[r²SCAN] amorphous In-Ga-Zn-O (In:Ga:Zn = 3:1:1), H atom (neighbours In at 1.91 Å (which has 5 O), Ga at 1.95 Å (4 O); nearest O at 1.99 and 2.27 Å) at interstitial H (charge 0; as H on metal; nearest metals In at 1.9 Å, Ga at 2.0 Å, Zn at 2.4 Å, In at 3.5 Å and Zn at 3.6 Å) (remark: a learned potential made the glass; the structure isn't a minimum in HSE06; this form is never the stable one in HSE06): net s spin on the atom (in its PAW sphere) = 0.168 electrons